Computed values

Sr$_{4}$LaIr [I4/m, no. 87]; r²SCAN; mean ε2 of the transitions between bands from 800 to 2500 nm: 29.0; mean absorption of a small sphere in water from 700 to 1350 nm: 7.9 μm² per μm³; mean absorption of a small sphere in water from 400 to 700 nm: 40.5 μm² per μm³
Pd$_{3}$Pb$_{2}$S$_{2}$ [R$\bar{3}$m, no. 166]; r²SCAN; mean ε2 of the transitions between bands from 800 to 2500 nm: 29.9; mean absorption of a small sphere in water from 700 to 1350 nm: 5.3 μm² per μm³; mean absorption of a small sphere in water from 400 to 700 nm: 15.3 μm² per μm³
Ti$_{2}$Ni$_{2}$Sn [P4$_{2}$/mnm, no. 136]; r²SCAN; mean ε2 of the transitions between bands from 800 to 2500 nm: 45.1; mean absorption of a small sphere in water from 700 to 1350 nm: 3.3 μm² per μm³; mean absorption of a small sphere in water from 400 to 700 nm: 12.0 μm² per μm³
CuW2O6 [R32]; r²SCAN; mean ε2 of the transitions between bands from 800 to 2500 nm: 2.9; mean absorption of a small sphere in water from 700 to 1350 nm: 19.9 μm² per μm³; mean absorption of a small sphere in water from 400 to 700 nm: 22.1 μm² per μm³
InPb [I41md]; r²SCAN; mean ε2 of the transitions between bands from 800 to 2500 nm: 73.1; mean absorption of a small sphere in water from 700 to 1350 nm: 2.0 μm² per μm³; mean absorption of a small sphere in water from 400 to 700 nm: 5.4 μm² per μm³
B2 VTc; r²SCAN; mean ε2 of the transitions between bands from 800 to 2500 nm: 63.6; mean absorption of a small sphere in water from 700 to 1350 nm: 3.8 μm² per μm³; mean absorption of a small sphere in water from 400 to 700 nm: 7.3 μm² per μm³
U$_{2}$Mn$_{2}$C$_{3}$ [C2/m, no. 12]; r²SCAN; mean ε2 of the transitions between bands from 800 to 2500 nm: 49.9; mean absorption of a small sphere in water from 700 to 1350 nm: 3.7 μm² per μm³; mean absorption of a small sphere in water from 400 to 700 nm: 13.2 μm² per μm³
SrPd$_{2}$Zn$_{2}$ [I4/mmm, no. 139]; r²SCAN; mean ε2 of the transitions between bands from 800 to 2500 nm: 42.9; mean absorption of a small sphere in water from 700 to 1350 nm: 5.0 μm² per μm³; mean absorption of a small sphere in water from 400 to 700 nm: 25.3 μm² per μm³